Calculated properties

compound & symmetry & case & theory & remark & surface energy [J/m2] \\
\hline
cobalt chromium telluride CoCr$_2$Te$_4$ & C2/m & (110)-oriented surface, 11.2 Å film & HSE12 & doubtful: it includes the strain energy of another functional's geometry & 0.62 \\